{"compound": "rock-salt HfN", "space_group": "Fm-3m", "system": "-0.8% uniaxial strain along [110]", "method": "PBEsol", "remark": "without LO-TO splitting", "highest optical phonon frequency at Γ [cm-1]": 510}